Calculated properties

Ga5N4 [R-3m] / DFT-r2SCAN (remark: doubtful: it includes the strain energy of another functional's geometry) / formation energy: -0.07 eV per atom
CsPH2 [Imm2] / DFT-PBEsol / me*: 0.63 m₀
Ag2CdSiS4 [Pmn21], +1.6% biaxial strain in the (010) plane, other dimensions held / DFT-r2SCAN / E_strained − E_unstrained: 4.619 meV per atom / half-trace of the in-plane stress tensor (compression negative): 2.014 GPa
cubic cadmium(II) fluoride, -0.75% uniaxial strain along [111] / G0W0+BSE / electron–hole binding energy of the lowest direct excitonic state: 0.702 eV / refractive index n at 589 nm with electron-hole interaction: 1.628; vs experiment: unstrained CdF2 (Fm-3m): refractive index 1.53 (at 5500 nm)